DFT results

DFT (r2SCAN) gives AcAlGe (space group I4_1md) an energy of formation of -0.72 eV/atom.
r2SCANh gives rock-salt MnO an energy of formation of -2.01 eV/atom. In the lab, MnO (Fm-3m) shows a formation enthalpy of -384.9 kJ/mol (298 K, nonstoichiometric compound).
DFT (r2SCAN) gives Ni2Ga2Ge (space group P-3m1) an energy of formation of -0.30 eV/atom.
r2SCAN+rVV10 gives NbOCl2F (space group Cmcm) an energy of formation of -2.42 eV/atom.
r2SCAN+rVV10 gives GdSeBr (space group Pmmn) an energy of formation of -2.13 eV/atom.
r2SCAN+rVV10 predicts that Na3TaBr2F6 (space group P-3) has an energy of formation of -2.87 eV/atom.
r2SCAN+rVV10 gives NeWS2 (space group P-6m2) an energy of formation of -0.68 eV/atom.
DFT (r2SCAN) gives V10Au2Al6C5 (space group R-3m) an energy of formation of -0.54 eV/atom.